Relaxed structures from a DFT study of Ga on Ge's site next to a vacancy of Ge in Ge (Fd-3m); at the measured lattice

They can include metastable forms, forms that only their symmetry keeps from distorting, and reference structures, such as a clean host or a free molecule. Many lattices were held, and may come from another functional. Learned potentials proposed many of the starting structures, and made any amorphous part.

A supercell with the defect (1 Ga and 214 Ge atoms, charge -3), relaxed in r2SCAN:
215
Lattice="-16.9712 0.0001 0 -0.0001 16.9732 0 0 0 -16.9735" pbc="T T T"
Ge -16.26 0.7 -16.259
Ge -10.607 0.691 -16.265
Ge -4.943 0.715 -16.253
Ge -13.422 3.523 -16.261
Ge -7.771 3.543 -16.253
Ge -2.108 3.559 -16.25
Ge -4.928 6.379 -16.25
Ge -7.786 9.198 -16.259
Ge -10.629 12.017 -16.263
Ge -4.963 12.036 -16.261
Ge -13.441 14.83 -16.263
Ge -7.795 14.852 -16.265
Ge -16.191 6.402 -16.219
Ge -10.616 6.376 -16.25
Ge -13.514 9.264 -16.173
Ge -2.083 9.266 -16.219
Ge -16.194 11.945 -16.173
Ge -2.11 14.843 -16.25
Ge -12.012 2.106 -14.85
Ga -0.774 7.71 -14.893
Ge -12.063 7.774 -14.857
Ge -6.38 13.446 -14.85
Ge -0.712 13.396 -14.857
Ge -6.36 2.126 -14.836
Ge -0.694 2.129 -14.845
Ge -14.795 4.953 -14.838
Ge -9.195 4.956 -14.844
Ge -3.507 4.979 -14.817
Ge -6.357 7.792 -14.844
Ge -9.212 10.603 -14.846
Ge -3.533 10.663 -14.838
Ge -12.072 13.387 -14.829
Ge -14.855 16.247 -14.846
Ge -9.207 16.252 -14.842
Ge -3.531 16.263 -14.844
Ge -15.152 10.306 -14.57
Ge -13.542 11.917 -13.502
Ge -13.446 0.699 -13.436
Ge -7.786 0.7 -13.434
Ge -2.111 0.705 -13.431
Ge -10.605 3.525 -13.428
Ge -4.94 3.546 -13.428
Ge -16.263 3.561 -13.437
Ge -13.476 6.409 -13.371
Ge -7.781 6.375 -13.431
Ge -2.098 6.388 -13.363
Ge -10.642 9.189 -13.44
Ge -4.925 9.195 -13.437
Ge -7.787 12.012 -13.436
Ge -2.077 11.983 -13.371
Ge -16.269 14.817 -13.44
Ge -10.636 14.823 -13.446
Ge -4.962 14.854 -13.428
Ge -15.118 7.992 -12.363
Ge -0.495 10.341 -12.362
Ge -14.852 2.136 -12.028
Ge -9.19 2.114 -12.015
Ge -3.521 2.128 -12.017
Ge -12.026 4.957 -12.043
Ge -6.358 4.965 -12.017
Ge -0.679 4.967 -11.977
Ge -9.21 7.786 -12.028
Ge -3.519 7.807 -11.977
Ge -12.077 10.6 -12.033
Ge -6.35 10.607 -12.028
Ge -14.859 13.381 -12.033
Ge -9.209 13.426 -12.026
Ge -3.53 13.433 -12.043
Ge -0.701 16.248 -12.028
Ge -12.032 16.25 -12.026
Ge -6.372 16.269 -12.016
Ge -16.176 6.447 -10.685
Ge -13.551 9.116 -10.732
Ge -2.039 9.282 -10.686
Ge -16.342 11.908 -10.732
Ge -16.263 0.702 -10.617
Ge -10.619 0.696 -10.612
Ge -4.943 0.71 -10.608
Ge -7.776 3.543 -10.607
Ge -2.103 3.535 -10.599
Ge -13.438 3.552 -10.609
Ge -10.623 6.361 -10.61
Ge -4.951 6.383 -10.599
Ge -7.784 9.195 -10.617
Ge -10.635 12.002 -10.627
Ge -4.934 12.021 -10.61
Ge -13.457 14.823 -10.627
Ge -7.79 14.84 -10.612
Ge -2.125 14.836 -10.61
Ge -12.074 7.797 -9.252
Ge -0.698 7.788 -9.257
Ge -14.867 10.592 -9.27
Ge -0.69 13.385 -9.252
Ge -12.033 2.118 -9.205
Ge -6.354 2.132 -9.193
Ge -0.697 2.115 -9.186
Ge -14.868 4.978 -9.22
Ge -9.195 4.959 -9.194
Ge -3.523 4.963 -9.196
Ge -6.371 7.789 -9.186
Ge -9.207 10.605 -9.205
Ge -3.508 10.59 -9.22
Ge -12.031 13.427 -9.206
Ge -6.367 13.425 -9.205
Ge -14.853 16.252 -9.205
Ge -9.202 16.257 -9.197
Ge -3.527 16.264 -9.194
Ge -13.444 0.697 -7.787
Ge -7.78 0.706 -7.788
Ge -2.117 0.706 -7.772
Ge -16.253 3.547 -7.79
Ge -10.613 3.53 -7.788
Ge -4.938 3.548 -7.778
Ge -13.438 6.365 -7.798
Ge -7.78 6.369 -7.772
Ge -2.098 6.389 -7.802
Ge -16.267 9.191 -7.814
Ge -10.639 9.183 -7.809
Ge -4.939 9.205 -7.789
Ge -13.462 11.996 -7.819
Ge -7.789 12.014 -7.787
Ge -2.121 12.02 -7.797
Ge -16.275 14.82 -7.809
Ge -10.62 14.839 -7.784
Ge -4.956 14.846 -7.788
Ge -14.852 2.121 -6.373
Ge -9.194 2.12 -6.368
Ge -3.527 2.133 -6.359
Ge -12.023 4.955 -6.377
Ge -6.353 4.96 -6.359
Ge -0.701 4.962 -6.376
Ge -14.854 7.786 -6.385
Ge -9.205 7.784 -6.377
Ge -3.525 7.785 -6.376
Ge -12.038 10.605 -6.384
Ge -6.365 10.606 -6.372
Ge -0.701 10.604 -6.385
Ge -14.853 13.421 -6.385
Ge -9.203 13.427 -6.37
Ge -3.531 13.435 -6.376
Ge -12.032 16.256 -6.37
Ge -6.366 16.265 -6.368
Ge -0.703 16.254 -6.377
Ge -16.259 0.699 -4.955
Ge -10.613 0.699 -4.953
Ge -13.434 3.533 -4.956
Ge -16.258 6.372 -4.953
Ge -10.602 6.361 -4.956
Ge -13.448 9.192 -4.954
Ge -7.787 9.199 -4.955
Ge -2.114 9.2 -4.953
Ge -16.266 12.011 -4.954
Ge -10.624 12.013 -4.958
Ge -4.953 12.025 -4.956
Ge -13.446 14.835 -4.958
Ge -7.787 14.846 -4.952
Ge -2.125 14.856 -4.956
Ge -4.948 0.712 -4.95
Ge -7.773 3.538 -4.95
Ge -2.111 3.551 -4.945
Ge -4.935 6.376 -4.945
Ge -12.017 2.122 -3.533
Ge -6.357 2.129 -3.529
Ge -0.695 2.133 -3.534
Ge -14.837 4.961 -3.535
Ge -9.18 4.956 -3.531
Ge -3.519 4.967 -3.519
Ge -12.012 7.783 -3.548
Ge -6.353 7.792 -3.534
Ge -0.695 7.792 -3.531
Ge -14.852 10.606 -3.521
Ge -9.209 10.602 -3.537
Ge -3.525 10.621 -3.535
Ge -12.035 13.424 -3.536
Ge -6.364 13.441 -3.533
Ge -0.704 13.446 -3.548
Ge -14.856 16.25 -3.537
Ge -9.197 16.262 -3.531
Ge -3.531 16.278 -3.531
Ge -13.436 0.692 -2.128
Ge -7.777 0.709 -2.115
Ge -2.11 0.717 -2.114
Ge -16.252 3.547 -2.108
Ge -10.599 3.537 -2.113
Ge -4.94 3.546 -2.112
Ge -13.424 6.378 -2.122
Ge -7.769 6.376 -2.114
Ge -2.102 6.384 -2.093
Ge -16.264 9.194 -2.094
Ge -10.623 9.2 -2.109
Ge -4.939 9.206 -2.108
Ge -13.44 12.019 -2.099
Ge -7.794 12.023 -2.128
Ge -2.108 12.034 -2.121
Ge -16.258 14.835 -2.109
Ge -10.619 14.84 -2.123
Ge -4.949 14.859 -2.113
Ge -14.838 2.112 -0.705
Ge -9.186 2.123 -0.693
Ge -3.523 2.137 -0.694
Ge -12.014 4.955 -0.703
Ge -6.349 4.963 -0.694
Ge -0.669 4.987 -0.67
Ge -14.804 7.802 -0.69
Ge -9.199 7.782 -0.703
Ge -3.499 7.817 -0.67
Ge -12.054 10.582 -0.673
Ge -6.374 10.62 -0.705
Ge -0.685 10.654 -0.69
Ge -14.876 13.405 -0.673
Ge -9.208 13.429 -0.702
Ge -3.531 13.445 -0.703
Ge -12.03 16.251 -0.702
Ge -6.363 16.273 -0.693
Ge -0.705 16.26 -0.703
